Calculated properties

## intermetallic Pt4CuBi4 (space group P-6m2)
r2SCAN+rVV10 results
formation energy: -0.10 eV per atom

## rubidium zinc scandium telluride RbZnScTe3 (space group Cmcm)
r2SCAN+rVV10 results
formation energy: -1.17 eV per atom

## MgZnSbN3 (space group Cm)
DFT-r2SCAN results
formation energy: -0.22 eV per atom

## intermetallic Ba2Y5Mg6 (space group I4/mmm)
DFT-PBEsol results
formation energy: -0.07 eV per atom

## CrTeCl (space group P3m1)
r2SCAN+rVV10 results
formation energy: -0.94 eV per atom

## LiPdH (space group Pmm2)
DFT-r2SCAN results
formation energy: -0.38 eV per atom

## B2 TiZn
DFT-r2SCAN results
formation energy: -0.23 eV per atom

## Y4AsS3 (space group I4/mmm)
DFT-r2SCAN results
formation energy: -2.18 eV per atom

## TaPdAu (space group Pmmm)
DFT-r2SCAN results
formation energy: -0.31 eV per atom

## Cu2SbS4 (space group P-3m1)
DFT-r2SCAN results
formation energy: -0.26 eV per atom

## silver copper bromide Ag3CuBr4 (space group P-43m)
r2SCAN+rVV10 results
formation energy: -0.34 eV per atom

## calcium magnesium zirconium nitride CaMgZr2N4 (space group R-3m)
DFT-r2SCAN results
formation energy: -1.68 eV per atom

## lithium scandium copper phosphide LiScCu2P2 (space group P-3m1)
DFT-r2SCAN results
formation energy: -0.82 eV per atom

## LiBeP (space group P63mc)
r2SCAN+rVV10 results
formation energy: -0.62 eV per atom

## bismuth magnesium iodide BiMgI2 (space group R-3m)
rev-vdW-DF2 results
formation energy: -0.77 eV per atom

## platinum gallium telluride PtGa2Te4 (space group I4/m)
r2SCAN+rVV10 results
formation energy: -0.35 eV per atom